Crystal & Symmetry & Theory & Result \\
\hline
Sc$_3$Pt & Cmcm, No. 63 & r2SCAN meta-GGA & mean Bader charge (Sc) 0.99 e; mean Bader charge (Pt) -2.98 e \\
Sc$_3$NiPd$_2$ & P4/mmm, No. 123 & r2SCAN meta-GGA & mean Bader charge (Sc) 1.56 e; mean Bader charge (Ni) -1.54 e; mean Bader charge (Pd) -1.56 e \\